Task: estimate the DD-RSH-CAM result for a Pt dopant on a W site in tungsten trioxide (P21/c) (remark: this charge state isn't settled).
Answer: d_min(Pt–O), q = -1 1.90 angstrom, Pt dopant offset from the lattice site at q = -1 0.27 angstrom, d_min(Pt–O), q = -2 1.92 angstrom, Pt dopant offset from the lattice site at q = -2 0.19 angstrom, d_min(Pt–O), q = -3 1.92 angstrom and Pt dopant offset from the lattice site at q = -3 0.18 angstrom